Computed values

In2TeS (space group Ima2) by PET-OMat-S (machine-learned potential) (remark: without LO-TO splitting) → highest zone-center phonon frequency 283 cm⁻¹
Al3SbAs2 (space group P3m1), -4.5% biaxial strain in the (0001) plane by DFT-LDA → energy relative to the unstrained cell 49.12 meV/atom, mean in-plane stress, positive in tension -7.670 GPa